We ran PBEsol on Ca2BiScS5 in Cmc21 (at 6 GPa) and found that its harmonic mean of the directional hole effective masses is 0.657 mₑ.
When Cs$_{3}$SO$_{4}$H in P$\bar{4}$3m (with the lattice vectors of Cs$_{3}$SO$_{4}$F) is calculated with r²SCAN, the harmonic mean of the directional hole effective masses is 0.558 mₑ, the G$_{H}$ is 11.88 GPa, the VRH Young's modulus is 30.72 GPa, the c$_{11}$ is 42.38 GPa and the c$_{12}$ is 15.85 GPa.